Calculated properties

ordered Sc₀.₆Al₀.₄N (R-3m), -1.5% [0001] uniaxial strain by GGA-PBEsol → lattice constant a 3.061 Å, lattice constant c 36.78 Å, density 4.321 g/cm³, mean distance to the nearest neighbour 2.139 Å, shortest distance from Al to its first shell of neighbours 2.083 Å, longest distance from Al to its first shell of neighbours 2.105 Å
ZrHfGeSiO₈ (I-4), +1.5% [100] uniaxial strain by HSE06@PBE → theoretical band gap 6.0 eV
TaNbAs2 (Pm) by HSE → theoretical band gap 0.0 eV
BaSi (barium monosilicide) (Cmcm), 1.5 GPa by GGA-PBE → theoretical band gap 0.0 eV